Calculations on V2(SO4)3 (R-3) with r2SCAN+U yield a calculated least direct gap of 1.39 eV.

With r2SCAN, we obtain for zirconium iron germanide (Zr4Fe4Ge7) (#139) a density of 7.73 g/cm³, an energy above competing phases of 0 meV/atom, a cohesive energy of 5.08 eV/atom and a states at Fermi level of 0.45 per eV per atom.

Calculations on HfFe3Co4 (Im-3m) (double counting: fixed, bands: pbesol, kelvin: 600) with PBEsol+DMFT at 600 K with a fixed double counting, paramagnetic yield a paramagnet's gap by DMFT of 0.0 eV, a paramagnet's largest lasting local moment along one axis by DMFT of 2.47 μB and a largest instantaneous local moment along one axis by DMFT of 2.71 μB.

With HSE06, we obtain for NiSi(BO3)2 (R-3) (remark: the magnetic order is undecided) a net moment of 0.2 μB per atom.

With r2SCAN, we obtain for NbFe6Ga3Al2 (P2/m) a net moment of 0.0 μB per atom.

With HSEsol, we obtain for Cs2CuSbCl6 (Fm-3m) a volume of 27 Å³ per atom.

Calculations on Mg3Fe9O15N (#160) with HSE06 yield a calculated least direct gap of 2.67 eV.

With r2SCAN+U, we obtain for iron scandium oxide (Fe3ScO6) (#8) a volume of 12 Å³ per atom.

Calculations on Ga2SiO3 (P-31m) with r2SCAN yield an energy of formation of -1.8 eV per atom.

Calculations on the (20-1) surface plane of Cr3S4-type Co3Se4 with PBEsol yield a work function of 4.8 eV.

With HSE06, we obtain for Ge2SiO6 (#122) a calculated band gap of 6.4 eV.

With r2SCAN, we obtain for lithium scandium tantalum oxide (LiSc2TaO6) (#31) an energy of formation of -3.4 eV per atom.

Calculations on silver chromium vanadium selenide (AgCrVSe4) (#74) with r2SCAN+rVV10 yield a density of 5.83 g/cm³, an energy above competing phases of 26 meV/atom, a cohesive energy of 3.91 eV/atom and a states at Fermi level of 0.40 per eV per atom.

With r2SCAN+U+rVV10, we obtain for nickel molybdenum oxide (NiMo2O7) (#52) a calculated least direct gap of 2.42 eV.

With r2SCAN+U, we obtain for BaNi2SiO6 (R-3m) (remark: the magnetic order is undecided) a net moment of 0.0 μB per atom.

Calculations on the (110) surface plane of bismuth ruthenium oxide (Bi2RuO6) (#15) with r2SCAN (remark: perhaps lowered by a distortion) yield a surface energy of 0.7 J/m².